DFT results

## acetylacetone (enol) adsorbed on Si(100)-(2×1), with one OH and one H on each dimer, and every OH on the same side of the row, coverage 0.85 per nm², reacted: 1 of its O on 1 Si, 1 of its C on 1 Si, inserted into a surface bond, and in the surface 1 Si-Si bond opened
RPBE-D3//r2SCAN+rVV10 results
remark: not checked against measurements; other products may be lower
reactive adsorption energy relative to the gas-phase molecule (negative = exothermic): -0.75 eV

## amorphous phase of In-Ga-Zn-O with 2:1:2 cation stoichiometry, O atom (neighbours Ga at 1.84 Å (which has 4 O), Zn at 1.98 Å (4 O), Zn at 2.05 Å (3 O), Zn at 2.08 Å (4 O); 2.99 Å from the defect) at an O vacancy holding two H (charge 0; as two H on metals; the missing O was bonded to 1 In, 1 Ga and 2 Zn; nearest metals Zn at 2.0 Å, Zn at 2.0 Å, Ga at 2.5 Å, In at 2.8 Å and Zn at 3.1 Å)
LAK ΔSCF on r2SCAN geometries results
remark: not checked against measurements; a learned potential made the glass; includes a lasting rearrangement of the glass
O 1s BE shift vs. mean O BE of the defect-free film: 0.74 eV

## interstitially incorporated N2 molecule in amorphous-phase In2O3, void-adjacent sites (mean), Fermi energy at the CB minimum, w.r.t. N2 gas
DD-PBE0 results
remark: a learned potential made the glass; not checked against measurements; without dispersion
E_f (q = 0): 1.45 eV

## the reaction SiHCH3* → SiCH3* + H* on Si-terminated tetragonal WSi2(112)
harmonic transition-state theory on optB88-vdW//rev-vdW-DF2 results
remark: the same calculation in rev-vdW-DF2 missed its lab check on barriers; the barrier may be too low, as DFT didn't follow the whole path
log10(kf/s⁻¹) at 200 °C: 7.4
log10(kf/s⁻¹) at 300 °C: 8.4
log10(kf/s⁻¹) at 400 °C: 9.1
log10 of the reverse rate constant in s⁻¹ at 300 °C, per site at unit coverages: 6.4

## tantalum carbide (space group Fm-3m), randomly distributed O_C substitutional defects, 2.9 defects per 100 lattice sites, i.e. 6% of the C sublattice, static lattice, directionally averaged
PBEsol + Kubo-Greenwood results
remark: not checked against measurements
residual resistivity ρ0: 30.1 μΩ·cm
ratio of residual resistivity ρ0 to defect content: 10 μΩ cm per % of sites

## adsorbate-free monoclinic WO3(001) surface, ordered monolayer of the phosphonic acid C12H24F3O3P (R-PO(OH)2 → RPO3H* + H*, R = 12,12,12-trifluorododecyl, H* on a surface anion), 1.84 molecules/nm², 1 per cell
r2SCAN+rVV10 on rev-vdW-DF2 geometries results
remark: this kind of calculation missed its lab check; such changes were mostly too negative; protons moved, so the layer isn't quite the equation's product
work function shift relative to the uncoated surface, from the vacuum potential step in the absence of band bending: -0.97 eV

## amorphous SiO2 film surface with an areal OH density of 4.1/nm², reaction O-[C4H12NSi]* + Hf(OiPr)4 → O-Hf(OiPr)3* + [C4H12NSi]OiPr (Hf(OiPr)4 = tetraisopropoxohafnium) at a full inhibitor layer of bis(dimethylamino)dimethylsilane (bound by SiMe2(NMe2)2 + H* → SiC4H12N* + C2H7N; 2.1 per nm²), 1.45 nm² supercell, gas pressure 10 Pa
transition-state theory on r2SCAN+rVV10 results
remark: not checked against measurements; an unconfirmed saddle; one patch of a glass that a learned potential made; the slab has a lower form; with estimated vibrations
lg(A/s⁻¹) for the forward reaction of the adsorbed reactant, T = 250 °C: 13.1
common logarithm of the forward reaction rate coefficient (per second, from the adsorbed state) at 250 °C: -3.8

## aqueous-phase [Hf(NH3)(OH)2(H2O)5]2+, singlet complex with a dodecahedral structure
ωB97M-V/SMD//B3LYP-D4 with 12 explicit outer waters results
net IAO charge on the outer-sphere waters: 0.50 e

## otherwise H-saturated Ge(001)(2×1), reaction H* + Cl* → HCl(g) (recombinative desorption) at the two atoms of one dimer (Ge-H and Sn-Cl), 2.56 nm² surface cell
transition-state theory on HSE06-D3(BJ)//r2SCAN+rVV10 results
remark: r2SCAN+rVV10 missed its lab check on barriers; the products lie above the transition state
log10 of the rate constant in s⁻¹ at 300 °C: -1.6
log10 of the rate constant in s⁻¹ at 400 °C: 0.6
log10 of the rate constant in s⁻¹ at 500 °C: 2.2

## V3CP (space group Cmcm), r2SCAN-relaxed structure, a < c < b
LAK results
average carrier speed at the Fermi level: 3.23 ×10⁵ m/s

## ZrN (space group Fm-3m), dissolved Na, rich limits set by the pure elements or spontaneous vacancies, ignoring other compounds
DFT-r2SCAN results
remark: this method missed its lab check
equilibrium activation energy for diffusion by the Zr vacancy mechanism, relative to its most stable site (Zr-rich limit): 6.07 eV
activation energy for Zr-vacancy-mediated diffusion at equilibrium under N-rich conditions, referenced to the most stable site: 3.86 eV

## SiHCl3 adsorbed on the clean α-Al2O3(0001) surface, coverage 0.73 per nm², reacted: split into SiHCl2 (on Al and O) and Cl (on Al), 1 Si-Cl bond opened
r2SCAN+rVV10 results
remark: not checked against measurements; other products may be lower
reactive adsorption energy relative to the gas-phase molecule (negative = exothermic): -2.11 eV

## amorphous phase of In-Ga-Zn-O with 2:1:1 cation stoichiometry, O atom (bonded to 2 In and 1 Ga; to 2 In and 2 Ga without the defect; 3.82 Å from the defect) at an O vacancy (charge +2; the missing O was bonded to 1 In, 2 Ga and 1 Zn; nearest metals Ga at 2.1 Å, Ga at 2.2 Å, In at 2.7 Å, Ga at 3.0 Å and Zn at 3.1 Å)
HSE06 on r2SCAN geometries results
remark: such values missed their lab check; a learned potential made the glass; includes a lasting rearrangement of the glass
¹⁷O quadrupole coupling constant (C_Q): 3.86 MHz

## aqueous [Y(HO2)2(OH)(H2O)3], distorted dodecahedral, singlet, ligand bound by 2 O and 2 OH, protonated at coordinated O ×2; ligand, in any protonation state: peroxide
ωB97M-V/SMD//B3LYP-D4 with no outer waters results
lowest Wiberg bond order from Y to the ligand's O: 0.47
highest Wiberg bond order from Y to the ligand's O: 0.48
Wiberg bond order from Y to the ligand's OH: 0.25
bond order between yttrium and coordinated OH⁻ from Wiberg analysis: 0.54
minimum Y–water Wiberg bond order: 0.24
maximum Y–OH₂ Wiberg bond index: 0.29

## wurtzite GaN with Ca on 4.17% of the cation sites and Hf on 4.17% of the cation sites, stress-free, one quasi-random Ga44Ca2Hf2N48 cell, single domain
DFT-HSE06 results
remark: not checked against measurements
stiffness matrix element C11: 333 GPa
stiffness matrix element C12: 133 GPa
stiffness matrix element C13: 105 GPa
stiffness matrix element C33: 342 GPa
stiffness matrix element C44: 91 GPa

## loss of one F atom from adsorbed SiF4 to the Mo(110) surface, leaving SiF3* and F*, at a silicon precoverage of 14.3 atoms per nm², surface cell area 1.12 nm²
r2SCAN+rVV10//rev-vdW-DF2 results
remark: not checked against measurements
reaction energy for separately adsorbed reactants and products: -0.35 eV

## F-decorated O vacancy near the interface of amorphous HfO2 on amorphous InGaZn4O7, distance from interface 1 into the amorphous HfO2: 5.4 Å
DFT-r2SCAN results
remark: one site in one model; shallow levels aren't counted
stable defect charge from VBM to CBM of amorphous InGaZn4O7: 1 e

## HCl adsorbed on Rh(111) with an Cl precoverage of 7.0 nm⁻², surface cell area 1.01 nm²
rev-vdW-DF2 results
Cl-H bond length of the adsorbed species: 1.31 Å

## gaseous TeMe(SiH3), name: methyl(silyl)tellurium
ωB97X-D3(BJ) results
internuclear separation R(Te–C): 2.140 Å
internuclear separation R(Te–Si): 2.458 Å
C–Te–Si angle: 93 °

## low-density a-InGaZnO4 (ρ = 5.24 g/cm³), O atom (bonded to 2 In and 2 Zn; to 2 In and 1 Zn without the defect; 3.17 Å from the defect) at interstitial H (charge +1; as a hydroxyl; nearest metals In at 2.6 Å, Zn at 2.7 Å, Zn at 2.7 Å, Zn at 2.7 Å and Ga at 3.3 Å)
DFT-r2SCAN results
remark: not checked against measurements; a learned potential made the glass; without the cell's charged background, about 0.2 eV higher per unit of positive charge; with the core hole its sign may differ
initial-state chemical shift of the O 1s binding energy from its mean in the defect-free film: -0.15 eV
O 1s binding energy shift in the initial-state approximation, relative to the same atom without the defect: 0.19 eV

## polar orthorhombic hafnium oxide (space group Pca21), oxygen divacancy (Vac_O–Vac_O), q = +1, S = 1/2, 3-fold and 4-fold coordinated O sites with mean Hf–O distances of 2.10 and 2.18 Å, approximate C1 symmetry
DFT-HSE06 results
remark: the electron may be partly the host's own
spin population summed over all Hf atoms: 0.68 electrons
spin population summed over all O atoms: 0.32 electrons

## amorphous phase of In-Ga-Zn-O with 4:1:1 cation stoichiometry, Ga atom (bonded to 5 O; to 6 O without the defect; 3.56 Å from the defect) at interstitial H (charge -1; as H on metal; nearest metals In at 1.8 Å, In at 2.5 Å, In at 2.9 Å, Zn at 3.3 Å and Zn at 3.5 Å)
DFT-r2SCAN results
remark: such values missed their lab check; a learned potential made the glass; usually not the lowest form at this charge; includes a lasting rearrangement of the glass
C_Q(⁷¹Ga): -18.5 MHz
EFG tensor asymmetry: 0.63

## clean TiN(100) surface, N atom (bonded to 3 C; one of 2 alike) of intact adsorbed 1,3-dimethylimidazol-2-ylidene, at a coverage of 0.86/nm²
r2SCAN on r2SCAN+rVV10 geometries results
remark: the hole is probably overscreened in this small cell
Bader charge on core-ionised N, counting the hole's positive charge: -1.23 e
screening electrons gained by the adsorbate with the core hole (Bader count, which overstates charge transfer): 0.88

## hafnium disilicide (space group Cmcm), Hf-on-Si antisite defect (Hf_Si), 4c silicon site, first neighbor another silicon atom 2.58 Å away
RPBE + dilute-defect thermodynamics results
remark: not checked against measurements
effective energy of formation of the defect at low temperature, stoichiometric crystal: 4.10 eV